DFT results

Q: What does revTPSS give for ThLi2GeSeS3 [Pm] (remark: doubtful: it includes the strain energy of another functional's geometry)?
A: The mixing enthalpy with respect to P2/m Li2ThGeSe4 and P2/m Li2ThGeS4 is 16.24 meV/atom.